DFT results

AM05 gives the 2H-Si0.5Ge0.5 (10-10) surface (16.9 Å film, hydrogen-capped) a calculated lowest direct band-gap energy E_dir of 0.704 eV.
HSEsol predicts that the (010) surface of TaVO5 (P21/m) (5.6 Å film) has a calculated lowest direct band-gap energy E_dir of 3.736 eV.
LDA predicts that the ordered Ga0.5Al0.5As (100) surface (Pmn2_1, orthorhombic) (8.0 Å film) has a calculated lowest direct band-gap energy E_dir of 1.122 eV.
GGA-PBE predicts that the ordered Mg0.2Cd0.8Se (11-20) surface (R3m, rhombohedral) (4.4 Å film) has a calculated lowest direct band-gap energy E_dir of 2.064 eV.
HSE06@PBE gives LiBiO3 (lithium bismuthate) (R-3c, rhombohedral) a calculated lowest direct band-gap energy E_dir of 1.523 eV. Experiment gives LiBiO3 (Pccn) an optical gap of 1.7 eV (diffuse reflectance).
GGA-PBEsol predicts that the Ba3In2O6 (101) surface (I4/mmm, tetragonal) (8.2 Å film) has a calculated lowest direct band-gap energy E_dir of 1.259 eV.
RPBE predicts that the (110) surface of Cs3BrI2 (P4/mmm) (9.4 Å film) has a calculated lowest direct band-gap energy E_dir of 3.670 eV.
GGA-PBEsol gives a (11-20)-oriented film of ordered Ga0.5Al0.5N (about 8 Å thick, with B for the outermost Ga) a calculated lowest direct band-gap energy E_dir of 2.114 eV.
PBE+D3(BJ) gives the ordered In0.5Ga0.5Sb0.5As0.5 (11-20) surface (R3m, rhombohedral) (6.5 Å film) a calculated lowest direct band-gap energy E_dir of 0.504 eV.
GLLB-SC gives a freestanding sheet of rhombohedral antimony triiodide (2 layers) a calculated lowest direct band-gap energy E_dir of 3.366 eV. In experiments on bulk SbI3 (R-3), the band gap is 2.2 eV.
HSE predicts that the thortveitite-type indium germanate (110) surface (C2/m, monoclinic) (10.6 Å film) has a calculated lowest direct band-gap energy E_dir of 3.337 eV. Measurements on bulk In2Ge2O7 (C2/m) find a band gap of 4.43 eV.
HSE gives a freestanding sheet of ordered WS1.5Se0.5 (Cm, monoclinic) (1 layer) a calculated lowest direct band-gap energy E_dir of 2.424 eV.